Calculated properties

crystal & method & remark & jump rate per path along the easiest diffusion direction at 25 °C [s⁻¹] & jump rate per path along the easiest diffusion direction at 100 °C [s⁻¹] & jump rate per path along the easiest diffusion direction at 250 °C [s⁻¹] & jump rate per path along the easiest diffusion direction at 400 °C [s⁻¹] \\
\hline
a single Co adatom on Cu(111) under 1.5% of biaxial compression & transition-state theory on RPBE with r²SCAN+rVV10's prefactor & not checked against measurements; only a scale, as the barrier is under 3 kT & 5e+11 & 6.6e+11 & 9.1e+11 & 1.1e+12 \\
single Ru adatom on a pseudomorphic Ag monolayer on Ru(0001) & transition-state theory on RPBE with r²SCAN+rVV10's prefactor & not checked against measurements; the search for paths was incomplete; a saddle lies slightly off the traced path; the added element's arrangement is assumed; only a scale, as the barrier is under 3 kT & 1.1e+11 & 1.8e+11 & 3.4e+11 & 4.7e+11 \\
single Cu adatom on the Mo(110) surface whose outermost layer is one-quarter Si & transition-state theory on r²SCAN+rVV10 & not checked against measurements; the added element's arrangement is assumed & 420000 & 9.9e+06 & 3.6e+08 & 2.7e+09 \\
single Cu adatom on the Ta(110) surface whose outermost layer is one-quarter W & transition-state theory on PBEsol with r²SCAN+rVV10's prefactor & not checked against measurements; the added element's arrangement is assumed & 2000 & 120000 & 1.3e+07 & 1.8e+08 \\
a single Ru adatom on W(110) with Ag in a quarter of its top layer & transition-state theory on r²SCAN+rVV10 & not checked against measurements; the added element's arrangement is assumed & 7.9e-24 & 1.2e-16 & 1.8e-08 & 0.00063 \\